Calculated properties

| Compound | Symmetry | System | Theory | Remark | Work function [eV] | experiment |
|---|---|---|---|---|---|---|
| Nb4InTe4Se4(001) slab | F-43m, cubic | 5.5 Å thin film | r2SCAN | - | 4.9 | - |
| Fe(111) slab | Fm-3m, cubic | 5.9 Å thin film | PBEsol | - | 5.3 | Fe (bcc, Im-3m): work function = 4.81 eV (single crystal, (111) face, photoemission) |
| Zr4InSiC2(11-20) slab | P-6m2, hexagonal | 5.0 Å thin film | r²SCAN+D3(BJ) | - | 3.4 | - |
| PdNi4 | - | thin (110)-oriented layer, ~9 Å thick ({100} of the parent cubic lattice), outermost Pd replaced by Pt | LDA | - | 5.3 | - |
| Sn2S2SeTe | Pm | sheet, 2 layers | rev-vdW-DF2 | doubtful | 5.8 | - |
| KScRu2O6(100) slab | Imm2, orthorhombic | 11.3 Å thin film | BEEF-vdW | - | 5.3 | - |
| IrB(100) slab | P4/nmm, tetragonal | 17.1 Å thin film | PBEsol | - | 5.1 | - |
| Pt8Pd(110) slab | I4/mmm, tetragonal | 11.7 Å thin film | r²SCAN+SOC | - | 5.7 | - |